PBEsol on r²SCAN+rVV10 geometries predicts that a rutile cell of 8 TiO2 formula units with substitution of 1 Al for Ti and 1 F for O (lowest-energy configuration found, (101) film coherently strained to MoO2, space group P1, ideal rutile axes) (remark: this method missed its lab check; for one orientation of the dopants) has an optical permittivity along a of 5.59, an optical permittivity along b of 5.86 and an optical permittivity along c of 7.14.